MgGa2Te4 (R-3m), neutral Te(Mg) center, 28 atoms per supercell, pure elements as reference | HSE06+D3(BJ) (remark: doubtful: it includes the strain energy of another functional's geometry) | formation energy: 3.8 eV
HfZrCN (P3m1), neutral V(Zr) center (next to 3 C and 3 N), 32 atoms per supercell, pure elements as reference | hybrid DFT (HSE06) (remark: doubtful: it includes the strain energy of another functional's geometry) | formation energy: 7.4 eV
TaRh2 (P63/mmc), neutral V(Rh) center (11-fold site), 36-atom supercell, Rh-rich conditions | hybrid DFT (HSE06) (remark: doubtful: it includes the strain energy of another functional's geometry) | formation energy: 1.5 eV
BaPt2Zn2 (I4/mmm), neutral Pt(i) center, 25 atoms per supercell, pure elements as reference | DFT-PBEsol | formation energy: 1.2 eV